Computed values

Formula; Symmetry; Case; Theory; Unit-cell edge length a [Å]; b-axis lattice constant [Å]; c lattice constant [Å]; Average distance from the dopant site to its 4 nearest neighbors [Å]; Atomic volume change ΔΩ/Ω_0 [%]
Al₈As₅Sb₃; P1, triclinic; Sn_Sb center (site 3 of 3), 1 in 6; r²SCAN; 4.094; 9.347; 11.01; 2.628; 0.005